DFT results

| Formula | Symmetry | Method | Shear modulus [GPa] | Young's modulus [GPa] |
|---|---|---|---|---|
| As2Ga2MgS2Te2 | P-3m1 | r2SCAN+rVV10 | 20 | 51 |
| Be4CoCuO6 | P-3m1 | r2SCAN+U | 119 | 301 |
| Pb9Mn3O16 | P-4n2 | r2SCAN+U | 15 | 42 |
| Mg4CdSe5 | P3m1 | r2SCAN+rVV10 | 16 | 44 |
| InS | P63mc | r2SCAN+rVV10 | 17 | 44 |
| Cs3VSe4 | Pnma | r²SCAN | 5 | 14 |
| InSnS2 | R-3m | r2SCAN+rVV10 | 22 | 60 |
| AlBe4Pt | R-3m | r²SCAN | 125 | 298 |
| Br8CsIn5O12Te4 | P1 | r2SCAN+rVV10 | 15.4 | 38.6 |
| MgGe4Te5 | R-3m | r2SCAN+rVV10 | 37 | 91 |
| PdPtS2 | Pmmm | r²SCAN | 28 | 78 |
| Th4As5S3 | P4mm | r2SCAN+rVV10 | 57 | 144 |